DFT results

HSE06 hybrid DFT gives MnBa2Si2O7Cl (P4bm, tetragonal) a calculated VBM–CBM gap of 4.11 eV.